DFT results

formula, method, remark, distance to the nearest W atom (at the easiest hop's saddle) [Å], height above the clean surface's outermost atom (at the easiest hop's saddle) [Å], Bader charge (at the easiest hop's saddle) [e], magnitude of its Hirshfeld spin moment (at the easiest hop's saddle) [μB]
single Cu adatom on the Cu/W(110) surface alloy with 25% Cu in the top layer, r2SCAN+rVV10, the added element's arrangement is assumed, 2.47, 2.03, -0.21, 0.00